Within r2SCAN with semicore states, an O atom (bonded to 1 In and 2 Ga at 1.84 to 2.28 Å) in amorphous InGaZnO4 (cooled at 3 K/ps) (defect-free, quenched sample 5) (remark: such values missed their lab check; a learned potential made the glass) is found to have a ¹⁷O NMR quadrupolar coupling parameter C_Q of 4.51 MHz. An O atom (bonded to 4 Zn; 3.34 Å from the defect) at an O vacancy (charge +2; the missing O was bonded to 1 Ga and 3 Zn; nearest metals Ga at 2.1 Å, Zn at 2.2 Å, Zn at 2.4 Å, Zn at 3.1 Å and Zn at 3.1 Å) in amorphous Ga-Zn-O with Ga:Zn = 1:2 was studied in HSE06 on r2SCAN geometries (remark: such values missed their lab check; a learned potential made the glass), where its ¹⁷O NMR quadrupolar coupling parameter C_Q equals 3.51 MHz.